Simulation summary

trigonal Sc2LaS3 (space group P-3m1) was studied in DFT-r2SCAN (remark: metallic, and in good metals electrons carry most of the heat), where its carrier thermal conductivity at 300 K according to the Wiedemann–Franz law equals 26 W/(m·K), its Pugh's ratio B/G equals 1.87, its longitudinal sound velocity equals 6.05 km/s, its transverse sound velocity equals 3.38 km/s, its mean sound velocity v_m equals 3.76 km/s, its Debye temperature θ_D equals 412 K and its κ_ph,min equals 0.96 W/(m·K).